* GeSi2N4 (space group Pm), (010) plane strained biaxially by -0.75%: PBE calculated smallest direct gap 3.693 eV
* BaS (space group P63/mmc), starting from the NiAs-type structure: r2SCAN calculated smallest direct gap 2.807 eV [measured: BaS (phase not stated): smallest direct gap = 3.94 eV (2 K, at X)]
* InAl2P3 (space group Pmm2), +1% [010] uniaxial strain: HSE06@PBE calculated bandgap energy 2.18 eV
* CaSrZrSnO6 (space group P4/mmm): MACE-MPA-0 (machine-learned potential) V/N 14.2 A^3/atom
* WReS4 (space group P-6m2): PBE net spin moment 0.00 μB per atom
* 4H-SiC (space group P63mc): GFN1-xTB (tight binding) C44 114.0 GPa [measured: C44 = 169 GPa (hexagonal (4H, 6H), single crystal, one value given for both 4H and 6H)]
* Y2Sc2Al3N7 (space group R-3m): PBE calculated bandgap energy 0.38 eV
* Ga3AlN4 (space group Amm2), +2% [010] uniaxial strain: r2SCAN electron band mass 0.20 m₀